Calculated properties

Task: estimate the HSE06-D3(BJ)//r2SCAN+rVV10 result for the reaction Ru(PhEt)(Et-chd) → Ru(PhEt)* + Et-chd (Ru(PhEt)(Et-chd) = (1-ethyl-1,4-cyclohexadiene)(ethylbenzene)ruthenium) on a-SiO2 (4.1 Si-CH3/nm²) (1.45 nm² surface unit cell) (remark: not checked against measurements; may include the release of crowding strain; one patch of a glass that a learned potential made; the slab may have a lower form).
Answer: reaction energy (from the separated reactants to the separated products) 2.22 eV

Q: What does transition-state theory on ωB97M-V//r2SCAN+rVV10 give for tetrakis(dimethylamido)hafnium adsorbed on a full inhibitor layer of octylphosphonic acid (bound by OctPO3H2 + OH* → PC8H17O3* + H* + H2O; 5.0 per nm²), less one molecule per cell, on a-HfO2 slab with 6.7 surface OH per nm² (1.19 nm² supercell, gas pressure 10 Pa) (remark: not checked against measurements; one patch of a glass that a learned potential made; the reference layer relaxed to a lower form; with estimated vibrations)?
A: The log10 of the equilibrium fractional coverage by the intact molecule, ignoring reactions (250 °C) is -8.1.

Q: What does transition-state theory on rev-vdW-DF2//r2SCAN+rVV10 give for the reaction HfCpCl3 → C5H4Cl3Hf* + H* (by C-H scission; HfCpCl3 = trichloro(cyclopentadienyl)hafnium) at a full inhibitor layer of aniline (bound by aniline → C6H6N* + ½ H2; 2.7 per nm²) on bare W(110) (1.48 nm² cell, gas at 10 Pa) (remark: not checked against measurements; with estimated vibrations)?
A: The Arrhenius activation energy of the reaction from the adsorbed state (250 °C) is 1.41 eV, the log10 of the rate constant of the reaction from the adsorbed state in s⁻¹ (250 °C) is -1.4, the log10 of the reverse rate constant in s⁻¹ (250 °C) is 5.9 and the log10 of the reaction probability per collision (250 °C) is -13.9.

Q: What does optB88-vdW//r2SCAN+rVV10 give for the reaction Ru(tmm)(CO)3 → Ru(tmm)(CO)2* + CO* (Ru(tmm)(CO)3 = tricarbonyl(trimethylenemethane)ruthenium) at a full inhibitor layer of 1,3-diisopropylimidazol-2-ylidene (bound by IiPr → C9H15N2* + ½ H2; 1.7 per nm²) on pristine TiN(100) (1.78 nm² surface unit cell) (remark: not checked against measurements; from a constrained structure, not a true saddle; its electronic state is in doubt)?
A: The activation barrier (from the adsorbed state) is 1.04 eV.

Q: What does transition-state theory on r2SCAN+rVV10 give for the reaction SiH(NMe2)3 → Si(NMe2)3* + H* (SiH(NMe2)3 = tris(dimethylamino)silane) at a full inhibitor layer of butanethiol (bound by BuSH → C4H9S* + ½ H2; 5.7 per nm²) on clean (0001) surface of ruthenium (1.57 nm² supercell, gas pressure 10 Pa) (remark: not checked against measurements; from a constrained structure, not a true saddle; the final products' energy is unknown; the inhibitors move aside, over an unknown barrier; with estimated vibrations)?
A: The log10 of the net rate per site in s⁻¹, ignoring competing reactions (150 °C) is -67.1, the log10 of the net rate per site in s⁻¹, ignoring competing reactions (250 °C) is -55.0 and the log10 of the net rate per site in s⁻¹, ignoring competing reactions (350 °C) is -46.8.

Task: estimate the rev-vdW-DF2//r2SCAN+rVV10 result for the reaction [C8H18O3P]* + Ru(tmm)(CO)3 → [C8H18O3P]Ru(tmm)(CO)2* + CO (Ru(tmm)(CO)3 = tricarbonyl(trimethylenemethane)ruthenium) at a full inhibitor layer of octylphosphonic acid (bound by OctPO3H2 → PC8H18O3* + ½ H2; 5.4 per nm²), less one molecule per cell, on clean (111) surface of copper (1.48 nm² surface unit cell) (remark: not checked against measurements; from a constrained structure, not a true saddle; its electronic state is in doubt; the reference layer relaxed to a lower form).
Answer: transition-state energy (relative to the separated reactants) 3.98 eV and activation barrier (from the adsorbed state) 4.31 eV